[WC] ordered NaBr0.5Cl0.5 (space group Cmmm) (remark: doubtful: it includes the strain energy of another functional's geometry): energy of mixing from NaBr and NaCl in the P42/mnm structure = 1.271 meV/atom
[r²SCAN] ordered NaBr0.25Cl0.75 (space group Amm2) (remark: doubtful: the cell and its end members may not have kept one structure): energy of mixing from NaBr and NaCl in the P42/mnm structure = 2.056 meV/atom